First-principles data

We ran MACE-MPA-0 (machine-learned potential) on InGa$_6$As$_7$ [R3m, No. 160] (remark: without LO-TO splitting) and found that its maximum zone-center phonon frequency (no LO-TO splitting) is 251 cm⁻¹.